MgHfPtZn (F-43m) (under biaxial strain of +0.75% in the (001) plane) was studied in MACE-MPA-0 (machine-learned potential), where its lowest Γ-point phonon frequency excluding acoustic modes (imaginary reported as negative) equals 86.28 cm^-1.
Within rev-vdW-DF2, ZrGa2-type TiAl2 is found to have a lowest Γ-point phonon frequency excluding acoustic modes (imaginary reported as negative) of 211.3 cm^-1.
Within DFT-PBEsol, LaZrNi4Ga2 (P-6m2) is found to have a lowest Γ-point phonon frequency excluding acoustic modes (imaginary reported as negative) of 43.78 cm^-1, a phonon-limited in-plane resistivity ρ_ab at room temperature of 26.15 micro-ohm cm, a c-axis electron-phonon resistivity at room temperature of 107.8 micro-ohm cm, an electron-phonon coupling parameter of 0.520 and an electron mean free path at room temperature of 4.593 nm.
Within DFT-PBEsol, PdPt2Bi2 (R-3m) (+2% biaxial strain in the (0001) plane) is found to have a lowest Γ-point phonon frequency excluding acoustic modes (imaginary reported as negative) of 74.09 cm^-1.
Within DFT-PBEsol, Na2PbI4 (Cmmm) (under biaxial strain of -2.4% in the (001) plane) is found to have a lowest Γ-point phonon frequency excluding acoustic modes (imaginary reported as negative) of 29.00 cm^-1, an average high-frequency dielectric constant of 4.604 and a long-wavelength refractive index n_∞ averaged over polarisation directions of 2.146.
AlPS2Se2 (C2) was studied in DFT (LDA), where its lowest Γ-point phonon frequency excluding acoustic modes (imaginary reported as negative) equals 60.99 cm^-1.
Within DFT-r2SCAN, Bi4O7 (P-1) (-2% biaxial strain in the (001) plane) is found to have a lowest Γ-point phonon frequency excluding acoustic modes (imaginary reported as negative) of 53.54 cm^-1, an average high-frequency dielectric constant of 6.157 and a long-wavelength refractive index n_∞ averaged over polarisation directions of 2.481.
KMgAgTe2 (I-4m2) was studied in PET-OMat-S (machine-learned potential), where its lowest Γ-point phonon frequency excluding acoustic modes (imaginary reported as negative) equals 44.40 cm^-1.
Sr2Ta2O7 (Cmcm) (at 20 GPa) was studied in DFT-r2SCAN, where its lowest Γ-point phonon frequency excluding acoustic modes (imaginary reported as negative) equals -121.8 cm^-1, its average high-frequency dielectric constant equals 4.318 and its long-wavelength refractive index n_∞ averaged over polarisation directions equals 2.078.
Within PET-OMAD-S (machine-learned potential), La2PtGa3 (Imm2) is found to have a lowest Γ-point phonon frequency excluding acoustic modes (imaginary reported as negative) of 20.32 cm^-1.
InGaAl2N4 (I-42m) was studied in DFT-PBEsol, where its lowest Γ-point phonon frequency excluding acoustic modes (imaginary reported as negative) equals 173.0 cm^-1.
Within DFT-PBEsol, PdCu4 (I4/m) is found to have a lowest Γ-point phonon frequency excluding acoustic modes (imaginary reported as negative) of 148.9 cm^-1.
InSi2 (R-3m) was studied in DFT-PBEsol, where its lowest Γ-point phonon frequency excluding acoustic modes (imaginary reported as negative) equals 56.26 cm^-1, its phonon-limited in-plane resistivity ρ_ab at room temperature equals 25.82 micro-ohm cm, its c-axis electron-phonon resistivity at room temperature equals 10.97 micro-ohm cm, its electron-phonon coupling parameter equals 0.865 and its electron mean free path at room temperature equals 7.463 nm.
Sr2Ru4Si2AsP (Amm2) (under uniaxial strain of -1% in the [010] direction) was studied in DFT-r2SCAN, where its lowest Γ-point phonon frequency excluding acoustic modes (imaginary reported as negative) equals 115.2 cm^-1.
Within r²SCAN+D3(BJ), W2Mo2S7Se (P3m1) (+1.5% (0001) biaxial strain, out-of-plane dimension fixed) is found to have a lowest Γ-point phonon frequency excluding acoustic modes (imaginary reported as negative) of 16.94 cm^-1.
Within MACE-MPA-0 (machine-learned potential), ordered Ta0.5Nb0.5Mo4 (Cmmm) (under biaxial strain of -1% in the (001) plane) is found to have a lowest Γ-point phonon frequency excluding acoustic modes (imaginary reported as negative) of 111.5 cm^-1.